Computed values

When N on O's site in amorphous In-Ga-Zn oxide (In:Ga:Zn = 2:2:1) is calculated with HISS (remark: a learned potential made the glass; not checked against measurements, and a related check on crystals missed; a single hole may be bound too weakly), the standard deviation over sites of the effective correlation energy U is 0.70 eV.
We ran r²SCAN on N on O's site in amorphous In-Ga-Zn oxide (In:Ga:Zn = 5:1:3) (remark: a learned potential made the glass; not checked against measurements, and a related check on crystals missed; a single hole may be bound too weakly) and found that its standard deviation over sites of the effective correlation energy U is 0.50 eV.
We ran HSE06 (relaxed in HSE06) on N-doped amorphous In-Zn-O (one N_O, In:Zn = 1:3) (remark: a learned potential made the glass; not checked against measurements, and a related check on crystals missed) and found that its standard deviation over sites of the effective correlation energy U is 0.30 eV.
When N on O's site in amorphous InGaZnO4 (cooled at 3 K/ps) is calculated with DD-PBE0 (remark: a learned potential made the glass; not checked against measurements, and a related check on crystals missed; a single hole may be bound too weakly), the standard deviation over sites of the effective correlation energy U is 0.52 eV.
When oxygen interstitial (O_i) in a-In-Ga-Zn-O with In:Ga:Zn = 4:1:1 is calculated with HSE06 (relaxed in HSE06) (remark: a learned potential made the glass; not checked against measurements, and a related check on crystals missed), the standard deviation over sites of the effective correlation energy U is 0.41 eV.
We ran HISS on the nitrogen-on-oxygen substitutional defect in amorphous indium-gallium-zinc oxide (In:Ga:Zn molar ratio of 5:1:6) (remark: a learned potential made the glass; not checked against measurements, and a related check on crystals missed; a single hole may be bound too weakly) and found that its standard deviation over sites of the effective correlation energy U is 0.62 eV.
We ran HSE06 (relaxed in HSE06) on interstitial O in non-crystalline In-Zn oxide of metal ratio In:Zn = 1:1 (remark: a learned potential made the glass; not checked against measurements, and a related check on crystals missed; the sites that gave a value needn't be typical) and found that its standard deviation over sites of the effective correlation energy U is 0.33 eV.
When the nitrogen-on-oxygen substitutional defect in amorphous indium-gallium-zinc oxide (In:Ga:Zn molar ratio of 3:2:1) is calculated with r²SCAN (remark: a learned potential made the glass; not checked against measurements, and a related check on crystals missed; a single hole may be bound too weakly), the standard deviation over sites of the effective correlation energy U is 0.29 eV.
We ran HSE06 (relaxed in HSE06) on interstitial O in amorphous Ga2O3 (remark: a learned potential made the glass; not checked against measurements, and a related check on crystals missed) and found that its standard deviation over sites of the effective correlation energy U is 0.35 eV.
We ran HSE06 (relaxed in HSE06) on N-doped amorphous In-Ga-O (one N_O, In:Ga = 1:1) (remark: a learned potential made the glass; not checked against measurements, and a related check on crystals missed) and found that its standard deviation over sites of the effective correlation energy U is 0.60 eV.
When the nitrogen-on-oxygen substitutional defect in amorphous indium-gallium-zinc oxide (In:Ga:Zn molar ratio of 3:1:2) is calculated with r²SCAN (remark: a learned potential made the glass; not checked against measurements, and a related check on crystals missed; a single hole may be bound too weakly), the standard deviation over sites of the effective correlation energy U is 0.75 eV.
We ran DD-PBE0 on N on O's site in amorphous In-Ga-Zn oxide (In:Ga:Zn = 2:1:1) (remark: a learned potential made the glass; not checked against measurements, and a related check on crystals missed; a single hole may be bound too weakly) and found that its standard deviation over sites of the effective correlation energy U is 0.64 eV.